Simulation summary

We ran HSE06 on a (112)-oriented surface of orthorhombic CoCrO4 (space group Cmcm) (terminated by O over O, O and CrO, from the bulk band edges) and found that its electron affinity is 5.5 eV. When a (100)-oriented surface of orthorhombic SrBi2Ta2O9 (space group Cmc21) (terminated by O over Bi, from the bulk band edges) is calculated with r2SCAN+rVV10, the electron affinity is 2.5 eV. When SrBi2Ta2O9 (Cmc21) is measured, the electron affinity is 3.4 eV (film, XPS). We ran HSE06 on the (110) surface of Ba2TaMoO6 (space group Fm-3m) (ending in 2 O over Ba2TaMoO2, from the bulk band edges) and found that its electron affinity is 3.1 eV. When a (010)-oriented surface of orthorhombic ordered Ga0.25Al0.75N (space group Pmn21) (terminated by GaAlN2 over Al2N2, from the bulk band edges) is calculated with r2SCAN, the electron affinity is 2.0 eV. When a (001)-oriented surface of α-Y2Si2O7 (terminated by O over O, O and Si, from the bulk band edges) is calculated with r2SCAN, the electron affinity is 1.8 eV. When a (10-11)-oriented surface of rhombohedral Sr7Hf(BO3)6 (space group R-3) (terminated by O over B, from the bulk band edges) is calculated with HSE06, the electron affinity is 1.2 eV. When a (001)-oriented surface of triclinic MgMo3S4 (space group P-1) (terminated by MgS over S, from the bulk band edges) is calculated with HSE06, the electron affinity is 3.7 eV. We ran r2SCAN+rVV10 on the (110) surface of rock-salt SrS (space group Fm-3m) (ending in half a plane of SrS over SrS, from the bulk band edges) and found that its electron affinity is 2.0 eV.